Formula  Space group  System  Theory  Result
PdNi2InSb  #156  -  DFT-LDA  density of states within about 0.2 eV of the Fermi level 0.512 states/eV per atom
W2CuPd3  #25  -  MGGAC  density of states within about 0.2 eV of the Fermi level 0.539 states/eV per atom
HfAuCuIn  F-43m  on the lattice of HfPdCuIn  WC  density of states within about 0.2 eV of the Fermi level 0.319 states/eV per atom; mean Fermi velocity 7.281 10⁵ m/s
CaCuBN  P4/nmm  -  r2SCAN meta-GGA  density of states within about 0.2 eV of the Fermi level 0.270 states/eV per atom
V2C  #166  -  r2SCAN+rVV10  density of states within about 0.2 eV of the Fermi level 0.869 states/eV per atom; mean Fermi velocity 2.421 10⁵ m/s
HfZrMoRh  #99  at 6 GPa  DFT-LDA  density of states within about 0.2 eV of the Fermi level 0.808 states/eV per atom; mean Fermi velocity 3.458 10⁵ m/s
BaAgGe  P4/nmm  -  HSEsol  density of states within about 0.2 eV of the Fermi level 0.667 states/eV per atom
Fe6TlGe  P4/mmm  -  r2SCAN meta-GGA  density of states within about 0.2 eV of the Fermi level 0.497 states/eV per atom; spin polarisation near the Fermi level -16.72 %; largest spin moment on one atom 2.786 μB
Ta2Si  #140  uniaxially strained by +2.4% along [100]  r2SCAN meta-GGA  density of states within about 0.2 eV of the Fermi level 0.495 states/eV per atom; energy relative to the unstrained cell 7.100 meV/atom; uniaxial stress, positive in tension 5.940 GPa
MoPdNi2Ge2  P4mm  -0.5% uniaxial strain along [001]  TPSS  density of states within about 0.2 eV of the Fermi level 0.835 states/eV per atom
WHfTaC3  Imm2  -  HSE06 hybrid DFT  density of states within about 0.2 eV of the Fermi level 0.276 states/eV per atom
Ba2Ni2In  R-3m  at 1 GPa  DFT (PBEsol)  density of states within about 0.2 eV of the Fermi level 1.007 states/eV per atom